optB88-vdW//r²SCAN+rVV10 predicts that an inhibitor layer of acetylacetone (enol) (bound by Hacac → C5H7O2* + ½ H2) on Ru (0001), bare (1.57 nm² of surface per supercell) (remark: r2SCAN+rVV10 missed its lab check on layers' densities and losses) has a saturation uptake per unit area, until sites run out or further molecules gain over 1.9 eV less than the first of 3.2 molecules per nm².
r²SCAN+rVV10 predicts that an inhibitor layer of 1,3-diisopropylimidazol-2-ylidene (bound by IiPr → C9H15N2* + ½ H2) on Mo (110), bare (1.54 nm² of surface per supercell) (remark: this method missed its lab check on layers' densities and losses) has a saturation uptake per unit area, until sites run out or further molecules gain over 2.0 eV less than the first of 2.0 molecules per nm².